Compound	Space group	Theory	Density of states within about 0.4 eV of the Fermi energy [states/eV per atom]
B4ReTh	Cmmm	DFT-r2SCAN	0.230